According to rigid-ion Morse (force field), monoclinic MgZnSi2O6 (space group C2/c, No. 15) has a V/N of 11.1 Å³ per atom. At the BEEF-vdW level, Ge incorporated on the Al sublattice (GeAl) in rhombohedral Ca2PdAl3 (space group R-3m, No. 166) (1-in-12 replacement) (remark: doubtful: it includes the strain energy of another functional's geometry) shows a substitution energy of -0.17 eV.